Simulation summary

## a single Sb adatom at a close-packed step of Pt(100)
RPBE results
adatom energy at the step bottom relative to the terrace: 0.143 eV

## adsorbed Sn monomer at a type-B step (triangular microfacet) on Rh(111)
RPBE results
adatom energy at the step bottom relative to the terrace: -0.604 eV

## isolated Al adatom at an In-alloyed A-type step edge on Al(111) (In in alternate edge sites)
DFT (PBEsol) results
remark: the adatom is metastable, as it's lower once it enters or rearranges the surface; the added element's arrangement is assumed
adatom energy at the step bottom relative to the terrace: -0.596 eV

## adsorbed W monomer at a type-B step (triangular microfacet) on Ir(111)
r2SCAN+rVV10 results
remark: the adatom is metastable, as it's lower once it enters or rearranges the surface; the program warned about an electronic state
adatom energy at the step bottom relative to the terrace: -1.123 eV

## a single Ru adatom at a B step (with a triangular microfacet) of Ag(111)
RPBE results
remark: the adatom is metastable, as it's lower once it enters or rearranges the surface
adatom energy at the step bottom relative to the terrace: -0.720 eV